First-principles data

Cu6GaO8 [Fm-3m], (100) surface, ending in half a plane of Cu2Ga over 2 O by r2SCAN => tensile surface stress averaged over directions -0.3 N/m
MnV2Cl6 [C2/m] by r2SCAN+U+rVV10 => energy above hull 1 meV/atom, density 3.10 g/cm³